When C substituting for H in a sheet of LuHCl (1 in 8) is calculated with r2SCAN+rVV10, the substitution energy E_sub is 1.75 eV. When the (1 0 0) facet of ordered AgTe0.5S0.5 [Cmc2_1, No. 36] (4.4 Å thick layer) is calculated with LDA, the ionization energy is 5.10 eV. When a neutral H vacancy in a sheet of H2Cd2O3 (28-atom cell) is calculated with r2SCAN+D4, the theoretical largest spacing between adjacent energy levels near the Fermi level is 1.377 eV and the theoretical energy gap between occupied and unoccupied states is 0.000 eV. When Fr2MoOCl5 [I4mm, No. 107] is calculated with PBEsol, the softest optical mode frequency at q = 0 (negative if unstable) is 20.73 cm⁻¹. We ran r2SCAN on the (1 0 0) facet of Ni4ZnO5 [C2/m, No. 12] (12.8 Å thick layer) (remark: not the ground state) and found that its magnetic moment is 0.67 Bohr magnetons per atom. We ran HSE06 on HfCoSi [Pnma, No. 62] (remark: doubtful: it includes the strain energy of another functional's geometry) and found that its enthalpy of formation is -0.69 eV atom⁻¹. When VAu6Cu [Pmmm, No. 47] is calculated with HSE06, the density of states within about 0.4 eV of the Fermi energy is 0.332 states/eV per atom and the largest local magnetic moment (spin contribution) is 2.610 μB. We ran r2SCAN on Sr4Pb4Si3Ge [Pm] and found that its mass per unit volume is 6.373 g/cm³, its mean nearest-neighbour (NN) spacing is 3.047 angstrom, its unit-cell edge length a is 7.640 angstrom, its b lattice parameter is 4.609 angstrom, its cell length c is 9.888 angstrom and its angle between the a and c axes of the conventional cell is 90.19 °. We ran r2SCAN on a neutral molybdenum-on-germanium antisite (MoGe) (next to 4 Ge, 3 Mo and 1 Ta) in TaMo3Ge7Si [Pm, No. 6] (24 atoms per supercell, pure elements as reference) and found that its E_form is 2.07 eV. When ScRh2PtB [P4/mmm, No. 123] is calculated with r2SCAN, the unit-cell edge length a is 4.126 angstrom and the cell length c is 4.124 angstrom. We ran PET-OMAD-S (machine-learned potential) on Sc5Ir4Ga [P4/mmm] (remark: doubtful: the cell is unstable against strain in DFT) and found that its VRH shear modulus G is 47.97 GPa, its Hill-averaged Young's modulus is 128.9 GPa, its elastic stiffness constant C11 is 167.5 GPa, its elastic stiffness constant C12 is 134.6 GPa, its elastic stiffness constant C13 is 119.3 GPa and its elastic stiffness constant C33 is 159.5 GPa. We ran r2SCAN on TaTi2WMo2 [P4/mmm, No. 123] and found that its unit-cell edge length a is 3.190 angstrom, its cell length c is 9.480 angstrom, its mass per unit volume is 11.23 g/cm³, its mean nearest-neighbour (NN) spacing is 2.749 angstrom, its average bond length from W to its 8 closest atoms is 2.748 angstrom and its average bond length from Ti to its 8 closest atoms is 2.747 angstrom. We ran HSE06 on the (0 1 0) facet of SrN [C2/m, No. 12] (9.3 Å thick layer) (remark: doubtful: it includes the strain energy of another functional's geometry) and found that its surface energy per unit area is 0.76 J/m2. When ZnAlAsS [R3m, No. 160] is calculated with r2SCAN, the volume is 21.3 A^3/atom. When a (100) slab of Ti2Al3 (slab thickness ca. 8 Å, Miller indices {110} referred to the underlying cubic lattice) is calculated with HSE06, the density of states within about 0.2 eV of the Fermi energy is 0.458 states/eV per atom. We ran r2SCAN on an atomically thin sheet of AsSe2 [C2, No. 5] (1L) and found that its theoretical smallest direct gap is 2.250 eV. When In6GaNAs6 [Cm, No. 8] is calculated with mBEEF, the theoretical energy gap between occupied and unoccupied states is 0.000 eV. When Ta3Al2C [P4_132, No. 213] is calculated with mBEEF, the theoretical energy gap between occupied and unoccupied states is 0.000 eV. We ran PBEsol+D3 on PbCdSnS3 [P3m1, No. 156] (remark: doubtful: it includes the strain energy of another functional's geometry) and found that its enthalpy of formation is -0.66 eV atom⁻¹. When MnPd5S [P4/mmm, No. 123] is calculated with BLYP, the density of states within about 0.4 eV of the Fermi energy is 0.466 states/eV per atom, the spin polarization P close to the Fermi level is 12.51 % and the largest local magnetic moment (spin contribution) is 4.036 μB. We ran PBEsol on the (10-10) facet of Rb2LiCrI6 [P-3m1, No. 164] (20.5 Å thick layer) and found that its ionization energy is 5.14 eV. We ran SOGGA on ordered Ba0.25Ca0.75Se [Imma, No. 74] and found that its enthalpy of formation is -1.93 eV atom⁻¹. We ran r2SCAN+rVV10 on the (100) surface of K3VO4 [I-42m] (11.1 Å film) and found that its ionization energy is 4.75 eV. We ran HSE06 on H substituting for O (site 2 of 5) in coesite (SiO2) [C2/c] (1 in 16) and found that its theoretical largest spacing between adjacent energy levels near the Fermi level is 3.980 eV, its theoretical energy gap between occupied and unoccupied states is 2.034 eV, its net spin magnetization integrated over the cell is 1 μB and its largest local magnetic moment (spin contribution) is 0.103 μB. In the lab, undoped SiO2 (amorphous, fused silica) shows a band gap of 9.0 eV (298 K). We ran HLE16 on ThOPo [P4/nmm, No. 129] and found that its theoretical largest spacing between adjacent energy levels near the Fermi level is 0.468 eV and its theoretical energy gap between occupied and unoccupied states is 0.468 eV. When oxygen substituting for nitrogen (ON) in Ti2InN [R3m, No. 160] (substituted fraction x = 1/7) is calculated with LDA (remark: doubtful: it includes the strain energy of another functional's geometry), the substitution energy E_sub is -0.89 eV. We ran PET-OMat-S (machine-learned potential) on iodine substituting for selenium (ISe) in Cd2Hg2S3Se [Pm, No. 6] (substituted fraction x = 1/4) and found that its substitution energy E_sub is -0.05 eV. We ran LDA on Rb2AuCuTe2 [C2/m, No. 12] and found that its harmonic average of the effective mass of holes over crystal directions is 0.534 m0. When phosphorus substituting for oxygen (PO) (next to 1 Hf, 2 La and 1 Sr) in SrLa2HfO6 [R3, No. 146] (substituted fraction x = 1/18) is calculated with HSE06, the substitution energy E_sub is 6.22 eV. We ran HLE16 on the neutral iodine vacancy (VI) in Ac3O4I [P4/mmm, No. 123] (32-site supercell) and found that its largest local magnetic moment (spin contribution) is 0.016 μB. When the (0001) facet of hexagonal Ni3In (8.3 Å thick layer) is calculated with r2SCAN, the mean nearest-neighbour (NN) spacing is 2.504 angstrom, the distance between the top and bottom atomic planes of the slab is 6.686 angstrom and the shortest nearest-neighbor distance is 2.461 angstrom. When a neutral Ge vacancy (next to 4 Ta, 4 V and 1 Zr) in ZrTaV2Ge2 [P4mm] (24-atom cell) is calculated with HSE06, the density of states within about 0.4 eV of the Fermi energy is 0.423 states/eV per atom.